Computed values

| formula | symmetry | functional | b-axis electron effective mass [m0] |
|---|---|---|---|
| K4Ti2(PO4)F9 | P21/c | r²SCAN | 15 |